DFT results

## hydroxylated α-Al$_2$O$_3$ (0001) with a bridging OH density of 15.3 nm⁻², reaction O-H* + O-Al(iBu)2* → (O)2Al(iBu)* + isobutane (later ligand exchange; following O-H* + Al(iBu)3 → O-Al(iBu)2* + isobutane; the grafted Al is bonded to one O and one OH of the surface), 1.37 nm² cell
transition-state theory on r²SCAN+rVV10 results
remark: this method missed its lab check on barriers
log₁₀(k/s⁻¹) for barrier crossing at 100 °C: 3.9
log₁₀(k/s⁻¹) for barrier crossing at 200 °C: 5.9
log₁₀(k/s⁻¹) for barrier crossing at 300 °C: 7.1
log₁₀(k/s⁻¹) for barrier crossing at 400 °C: 8.0

## Si$_{0.5}$Ge$_{0.5}$(100)-(2×1), with one Cl on each dimer atom, etch step (*Ge)(*Si)GeCl2 + Cl(g) → (*Si)GeCl3 + *Ge• (Cl• breaking the Ge-Ge back bond; once the site has reacted with 1 Cl2), at a site where one Ge atom starts bonded to Cl at 2.18, Cl at 2.27, Si at 2.44, Ge at 2.53 Å, 1.22 nm² cell
transition-state theory on HSE06-D3(BJ)//r²SCAN+rVV10 with a ωB97M-V cluster correction results
remark: r2SCAN+rVV10 missed its lab check on barriers; includes the strain of a crowded layer; one random arrangement of the alloy; semilocal DFT tends to lower or remove radicals' barriers; the saddle may be that of another motion
log10 of the rate constant (s⁻¹) from the adsorbed state at 25 °C: 10.3
log10 of the rate constant (s⁻¹) from the adsorbed state at 250 °C: 11.1

## H:Si(001)-2×1, reaction GeH3SiH3(g) + H* → GeH3* + SiH4(g) (exchange with a surface group; the molecule's Ge atom gives one of its own H atoms to the leaving group, and takes the surface's) at a surface Si atom, 2.36 nm² cell
transition-state theory on HSE06-D3(BJ)//r²SCAN+rVV10 results
remark: not checked against measurements
log10 of the rate constant (s⁻¹) for reaction from the adsorbed state at 800 °C: 5.5
log10 of the rate constant (s⁻¹) for reaction from the adsorbed state at 1000 °C: 6.7

## β-phase Si$_3$N$_4$ (0001) surface functionalized with NH$_2$ at 6.0 groups/nm² and NH at 6.0 groups/nm², etch step (*N)2(*NH)Ti(NH2) + HF(g) + H2O(g) → (*N)2(*NH)TiF + H2O(g) + NH3(g) (HF replacing NH2, with H2O as the proton's relay; Ti in place of the reacting Si atom), 1.50 nm² cell
transition-state theory on HSE06-D3(BJ)//r²SCAN+rVV10 with a ωB97M-V cluster correction results
remark: r2SCAN+rVV10 missed its lab check on barriers; a higher saddle may lie on the way; a proton is already shared or passed in the adsorbed state
log10 of the rate constant in s⁻¹ for reaction from the adsorbed state at 25 °C: 5.7
log10 of the rate constant in s⁻¹ for reaction from the adsorbed state at 250 °C: 8.6
log10 of the rate constant in s⁻¹ for reaction from the adsorbed state at 600 °C: 10.3